Computed values

r²SCAN+rVV10 gives Cl6Mg2Sr in P-31m, No. 162 a lowest optical vibration of 63 cm⁻¹, a highest vibration at Γ, with the longitudinal shift of 372 cm⁻¹, a total width of the hyperbolic ranges of 121 cm⁻¹ and a lowest polar vibration of 63 cm⁻¹. r²SCAN+rVV10 predicts that Ba2GeP2 in P21/c has a lowest optical vibration at Γ of 57 cm⁻¹ and a highest vibration at Γ, with the longitudinal shift of 392 cm⁻¹. r2SCAN meta-GGA predicts that Pr2ScRhO6 in P21/c has a formation energy of -3.05 eV/atom. r²SCAN+rVV10 gives MgPtSi in Pnma, No. 62 a width of the hyperbolic range of photon energy of 0.00 eV, a chroma C* of 17, a lightness L* of 80, a redness a* of 0.00, a yellowness b* of 17 and a least plasma energy over polarisations of 3.13 eV. r2SCAN meta-GGA predicts that Br3I5Rb2Tl2 in P4mm, No. 99 (remark: without LO-TO splitting) has a highest zone-center phonon frequency of 175 cm-1. time-dependent LDA gives B19 MoRh a main peak of electron energy loss by TDDFT of 27.2 eV. r2SCAN meta-GGA gives BePd2 in I4/mmm, No. 139 a formation energy of -0.50 eV/atom. r²SCAN+rVV10 predicts that monoclinic Cl6InLi3 has a net magnetic moment of 0.00 μB/atom. r²SCAN+rVV10 gives H2IrLu2 in I4/mmm, No. 139 a spin polarisation of the current, negative for the minority spin of 0.0 %, a root-mean-square Fermi velocity of 6.51 10⁵ m/s, a lowest plasma frequency of any direction of 3.69 eV, a resistivity times mean free path of 20.7 10⁻¹⁶ Ω m², a resistivity times mean free path, along the best axis of 17.3 10⁻¹⁶ Ω m² and a resistivity times mean free path, along the worst axis of 23.0 10⁻¹⁶ Ω m². r2SCAN meta-GGA predicts that Hg2SnS4 in I-4 has a density of 5.95 g/cm³, an energy above competing phases of 43 meV/atom and a cohesive energy of 2.59 eV/atom. DFT (PBE) gives BaO8Te2Tl2 in R-3m, No. 166 a volume of 19.7 Å³/atom. a learned potential, on a structure that the potential relaxed and DFT didn't predicts that Ba4Bi3Te5 in P-3m1, No. 164 has a volume by a learned potential, on a structure that it relaxed and DFT didn't of 39.33 Å³ per atom, a formation energy by a learned potential, on a structure that it relaxed and DFT didn't of -1.334 eV per atom and an energy above rivals by a learned potential, on a structure that it relaxed and DFT didn't of 92 meV per atom. r2SCAN meta-GGA predicts that Cl4K2Sr in I-42d, No. 122 has an electronic permittivity of 2.67. r2SCAN meta-GGA gives O8S3 in P1, No. 1 a density of 2.14 g/cm³, an energy above competing phases of 32 meV/atom and a cohesive energy of 3.94 eV/atom. r²SCAN+rVV10 predicts that Ca2Cl7Li3 in P-1, No. 2 has a formation energy of -2.42 eV/atom. an optimally tuned hybrid (PBE-based) predicts that FNTi in Pmmn, No. 59 has a theoretical excess of the least direct gap over the band gap, by the optimally tuned hybrid of 0.00 eV, a tuned share of exact exchange at short range of 13.4 % and a spread of the Wannier function that it's tuned on of 1.73 Å². r2SCAN meta-GGA gives LiGeCl3 in P63 a volume of 24.6 Å³/atom. Boltzmann equation in PET-OMAD, on a structure that the potential relaxed and DFT didn't predicts that CaCo2O4 in P2/m (temperature: 300) has a mean lattice thermal conductivity at 300 K by the Boltzmann equation in a learned potential of 21.33 W/(m K), a lattice thermal conductivity in its best direction at 300 K by the Boltzmann equation in a learned potential of 31.37 W/(m K), a lattice thermal conductivity in its worst direction at 300 K by the Boltzmann equation in a learned potential of 9.27 W/(m K), a ratio of the best direction's lattice thermal conductivity to the worst's at 300 K by the Boltzmann equation in a learned potential of 3.38, a mean lattice thermal conductivity with one isotope of each element at 300 K by the Boltzmann equation in a learned potential of 21.55 W/(m K) and a mean width of the phonons, as a share of their frequency, at 300 K by the Boltzmann equation in a learned potential of 0.9 %. HSE06 hybrid DFT predicts that F6Li2Zr in C2/c, No. 15 has a theoretical band gap of 7.96 eV. Boltzmann equation in PET-MAD, on a structure that the potential relaxed and DFT didn't gives Na3Ba2TaO6 in Fddd (temperature: 300) a mean lattice thermal conductivity at 300 K by the Boltzmann equation in a learned potential of 1.47 W/(m K), a lattice thermal conductivity in its best direction at 300 K by the Boltzmann equation in a learned potential of 1.62 W/(m K), a lattice thermal conductivity in its worst direction at 300 K by the Boltzmann equation in a learned potential of 1.27 W/(m K), a ratio of the best direction's lattice thermal conductivity to the worst's at 300 K by the Boltzmann equation in a learned potential of 1.27, a mean lattice thermal conductivity with one isotope of each element at 300 K by the Boltzmann equation in a learned potential of 1.48 W/(m K) and a mean width of the phonons, as a share of their frequency, at 300 K by the Boltzmann equation in a learned potential of 5.2 %. r²SCAN+rVV10 predicts that InS in R3m, No. 160 has a density of 4.63 g/cm³, an energy above competing phases of 14 meV/atom and a cohesive energy of 3.55 eV/atom. Experiment gives InS (orthorhombic, Pnnm) a density of 5.2 g/cm³ (298 K). r²SCAN+rVV10 gives KGeBrCl2 in Pna21 a volume of 29.6 Å³/atom. r2SCAN meta-GGA predicts that In4LiTi in Pmmm, No. 47 has a net magnetic moment of 0.00 μB/atom. HSE06 hybrid DFT gives O3PbRb2 in Cmc2_1, No. 36 a theoretical least direct gap of 2.77 eV, a density of 5.74 g/cm³ and an energy above competing phases of -42 meV/atom. In experiments on O3PbRb2 (Pnma), the density is 5.84 g/cm³ (single crystal, X-ray density, X-ray diffraction). r2SCAN meta-GGA gives HgO6Sb2 in P-31m, No. 162 a mean electron effective mass of 0.22 m_e. DFT (PBE) gives Bi2CsIK4 in P4/mmm, No. 123 a density of 3.31 g/cm³, an energy above competing phases of 120 meV/atom, a cohesive energy of 1.88 eV/atom and a states at Fermi level of 0.40 per eV per atom. r²SCAN+rVV10 predicts that F3Rb in Pnnm, No. 58 has a bulk modulus of 17 GPa. r2SCAN meta-GGA gives La2O5Re in I4/m, No. 87 a share of the lattice thermal conductivity that is tunnelling between modes in r2SCAN at 300 K of 7 %, a ratio of the best direction's lattice thermal conductivity to the worst's at 300 K by the Boltzmann equation in r2SCAN of 1.02, a lattice thermal conductivity in its worst direction at 300 K by the Boltzmann equation in r2SCAN of 6.07 W/(m K), a mean width of the phonons, as a share of their frequency, in r2SCAN at 300 K of 2.7 %, a lattice thermal conductivity in its best direction at 300 K by the Boltzmann equation in r2SCAN of 6.21 W/(m K) and a free path beyond which half of the heat is carried at 300 K by the Boltzmann equation in r2SCAN of 76.0 nm. rev-vdW-DF2 predicts that Br2Cl2IIn in C2/m, No. 12 has a volume of 31.9 Å³/atom. r2SCAN meta-GGA gives Mg2Rh5GeB2 in P4/mbm a density of 8.62 g/cm³, an energy above competing phases of -102 meV/atom, a cohesive energy of 5.37 eV/atom and a states at Fermi level of 0.19 per eV per atom. r²SCAN+rVV10 predicts that ClGa in Cmcm, No. 63 (remark: without LO-TO splitting) has a highest zone-center phonon frequency of 163 cm-1. r2SCAN meta-GGA gives Mg3Na4Te in P321, No. 150 a width of the clear window above the lowest plasmon of 0.00 eV, a width of the hyperbolic range of photon energy of 0.35 eV, a chroma C* of 15, a lightness L* of 88, a redness a* of -4 and a yellowness b* of 15.